Calculated properties

Formula & Space group & Case & Functional & Remark & Result & experiment \\
\hline
MoP (molybdenum monophosphide) & P6_3/mmc, no. 194 & -2% equibiaxial strain in (0001) & DFT-LDA & - & density of states within about 0.2 eV of the Fermi level 0.419 states/eV per atom; mean Fermi velocity 6.116 10⁵ m/s; energy relative to the unstrained cell 13.57 meV/atom; mean in-plane stress, positive in tension -8.109 GPa & - \\
Al2CoFeIr2Zr2 & P-4m2, no. 115 & uniaxial ε_[001] = +1.5%, ε⊥ = 0 & hybrid DFT (HSE06) & - & density of states within about 0.2 eV of the Fermi level 0.111 states/eV per atom; spin polarisation near the Fermi level 99.99 %; largest spin moment on one atom 1.627 μB & - \\
InPt3 & I4/mmm, no. 139 & - & HSE12s & - & calculated band gap 0.0 eV & InPt3 (Cu3Au type, Pm-3m): band gap = 0 eV (a metal, no gap) \\
NbMo3Se5Te3 & P3m1 & - & BEEF-vdW & - & formation energy -0.5 eV per atom & - \\
MnMoRh2 & P4/mmm & - & SevenNet-l3i5 (machine-learned potential) & not the ground state & elastic constant C44 117.1 GPa; Poisson's ratio (Hill average) 0.349; longitudinal speed of sound in a polycrystal 4.985 km/s; transverse speed of sound in a polycrystal 2.401 km/s; elastic Debye temperature 331.8 K & - \\
SnSiO4 & Cc & - & DFT (r2SCAN) & doubtful & hole mass (harmonic mean over directions) 3.782 m_e & - \\
TiSnTeS3 & - & sheet & hybrid DFT (HSE06) & - & density of states within about 0.2 eV of the Fermi level 0.133 states/eV per atom & - \\
CsHg2GaTe4 & I222 & - & DFT-LDA & doubtful: it includes the strain energy of another functional's geometry & formation energy -0.3 eV per atom & - \\
HgPb3S6Sn2 & C2/m, no. 12 & - & PET-MAD-S 1.6 (machine-learned potential) & - & lowest optical phonon at the zone centre (negative if imaginary) 11.97 cm⁻¹ & - \\
Cl4FFeK2 & P4/mmm, no. 123 & - & DFT (PBEsol) & not the ground state; doubtful: the gap is so narrow that the bands may be inverted & hole mass (harmonic mean over directions) 1.606 m_e & - \\
AsCa2Cu2Sb & Ama2, no. 40 & - & optPBE-vdW & doubtful: it includes the strain energy of another functional's geometry & energy relative to the P-6m2 order -8.658 meV/atom & - \\
ErNiSb & F-43m, no. 216 & using the ErNiBi cell parameters & hybrid DFT (HSE06) & - & net magnetic moment 1.0 μB per atom & - \\